{"compound": "Ba2O6SnTi", "space_group": "Fm-3m, No. 225", "method": "vdW-DF-C09", "remark": "without LO-TO splitting", "ω_max(Γ) [cm⁻¹]": 759}
{"compound": "TaCr5N6", "space_group": "Cm", "method": "PET-OMat-S (machine-learned potential)", "remark": "without LO-TO splitting", "ω_max(Γ) [cm⁻¹]": 769}
{"compound": "HfPtSe2Te2", "space_group": "P2/m, No. 10", "method": "PBE+D3(BJ)", "remark": "without LO-TO splitting", "ω_max(Γ) [cm⁻¹]": 197}
{"compound": "InGaAs2", "space_group": "P3m1", "method": "GFN1-xTB (tight binding)", "remark": "without LO-TO splitting", "ω_max(Γ) [cm⁻¹]": 254}
{"compound": "In3Ni", "space_group": "P4/mmm, No. 123", "method": "PBE", "remark": "without LO-TO splitting", "ω_max(Γ) [cm⁻¹]": 141}
{"compound": "ZrTi3Si4", "space_group": "Pm", "method": "PET-OMAD-S (machine-learned potential)", "remark": "without LO-TO splitting", "ω_max(Γ) [cm⁻¹]": 443}
{"compound": "Fe2HfO4", "space_group": "Fd-3m, No. 227", "method": "PET-OMat-S (machine-learned potential)", "remark": "without LO-TO splitting", "ω_max(Γ) [cm⁻¹]": 736}
{"compound": "AgGaSeTe", "space_group": "Cc, No. 9", "method": "MACE-MPA-0 (machine-learned potential)", "remark": "without LO-TO splitting", "ω_max(Γ) [cm⁻¹]": 207}
{"compound": "IrPtSi", "space_group": "Pm, No. 6", "method": "MACE-MPA-0 (machine-learned potential)", "remark": "without LO-TO splitting", "ω_max(Γ) [cm⁻¹]": 410}
{"compound": "L12 TiAl3", "space_group": "Pm-3m", "method": "PBE", "remark": "without LO-TO splitting", "ω_max(Γ) [cm⁻¹]": 343}
{"compound": "ScBN2", "space_group": "P3m1", "method": "PBE", "remark": "without LO-TO splitting", "ω_max(Γ) [cm⁻¹]": 1062}
{"compound": "YAuAl", "space_group": "F-43m", "method": "r2SCAN", "remark": "without LO-TO splitting", "ω_max(Γ) [cm⁻¹]": 211}
{"compound": "ordered Ga0.5Al0.5Bi", "space_group": "Cm, No. 8", "method": "MACE-MPA-0 (machine-learned potential)", "remark": "without LO-TO splitting", "ω_max(Γ) [cm⁻¹]": 246}
{"compound": "NiAs-type STi", "system": "+3% uniaxial strain along [11-20]", "method": "PBEsol", "remark": "without LO-TO splitting", "ω_max(Γ) [cm⁻¹]": 360}
{"compound": "Al3CuPt", "space_group": "P3m1, No. 156", "system": "+2% biaxial strain in the (0001) plane, other dimensions held", "method": "PBE", "remark": "without LO-TO splitting", "ω_max(Γ) [cm⁻¹]": 351}
{"compound": "GeSi4Sn", "space_group": "P3m1, No. 156", "system": "-1.5% uniaxial strain along [1-100]", "method": "LDA", "remark": "without LO-TO splitting", "ω_max(Γ) [cm⁻¹]": 478}
{"compound": "SrCaAsI", "space_group": "Pmm2", "method": "PBEsol", "remark": "without LO-TO splitting", "ω_max(Γ) [cm⁻¹]": 240}
{"compound": "SnTe2", "system": "freestanding sheet", "method": "r2SCAN", "remark": "without LO-TO splitting", "ω_max(Γ) [cm⁻¹]": 198}
{"compound": "ordered Sc0.75Al0.25N", "space_group": "Pmmm, No. 47", "system": "+1.5% biaxial strain in the (100) plane", "method": "AM05", "remark": "without LO-TO splitting", "ω_max(Γ) [cm⁻¹]": 669}
{"compound": "rutile-type CaBr2", "space_group": "P42/mnm", "system": "+2% uniaxial strain along [110], other dimensions held", "method": "PBEsol", "remark": "without LO-TO splitting", "ω_max(Γ) [cm⁻¹]": 209}
{"compound": "In3GaP4", "space_group": "R3m", "method": "r2SCAN", "remark": "without LO-TO splitting", "ω_max(Γ) [cm⁻¹]": 364}
{"compound": "CsCl-type RuSi", "space_group": "Pm-3m, No. 221", "system": "+0.8% biaxial strain in the (001) plane", "method": "PET-OMat-S (machine-learned potential)", "remark": "without LO-TO splitting", "ω_max(Γ) [cm⁻¹]": 221}
{"compound": "CdHgTe3Zn", "space_group": "Imm2, No. 44", "method": "LDA", "remark": "without LO-TO splitting", "ω_max(Γ) [cm⁻¹]": 178}
{"compound": "ordered Pb2ZnSe0.5Te2.5", "space_group": "Pm, No. 6", "method": "PET-MAD-S 1.6 (machine-learned potential)", "remark": "without LO-TO splitting", "ω_max(Γ) [cm⁻¹]": 216}
{"compound": "O5SbTa", "space_group": "Cmmm, No. 65", "method": "PET-OMAD-S (machine-learned potential)", "remark": "without LO-TO splitting", "ω_max(Γ) [cm⁻¹]": 1019}
{"compound": "Mg5Se6Zn", "space_group": "P4/mmm, No. 123", "method": "PBE+D3", "remark": "without LO-TO splitting", "ω_max(Γ) [cm⁻¹]": 270}
{"compound": "F2HfI2", "space_group": "Cmmm, No. 65", "system": "at 0.5 GPa", "method": "PBE+D3(BJ)", "remark": "without LO-TO splitting", "ω_max(Γ) [cm⁻¹]": 441}
{"compound": "CoAg3", "space_group": "Pmmm", "method": "PBE", "remark": "without LO-TO splitting", "ω_max(Γ) [cm⁻¹]": 195}
{"compound": "ordered AlAs0.5Sb0.5", "space_group": "R3m, No. 160", "system": "+0.75% biaxial strain in the (0001) plane", "method": "LDA", "remark": "without LO-TO splitting", "ω_max(Γ) [cm⁻¹]": 358}
{"compound": "InGaN2", "space_group": "P3m1", "system": "+1.5% biaxial strain in the (10-10) plane", "method": "GFN1-xTB (tight binding)", "remark": "without LO-TO splitting", "ω_max(Γ) [cm⁻¹]": 450}
{"compound": "ordered AlP0.25As0.75", "space_group": "Amm2, No. 38", "method": "PBE", "remark": "without LO-TO splitting", "ω_max(Γ) [cm⁻¹]": 392}
{"compound": "HfO6Sc2Sr", "space_group": "R32, No. 155", "method": "PBEsol", "remark": "without LO-TO splitting", "ω_max(Γ) [cm⁻¹]": 726}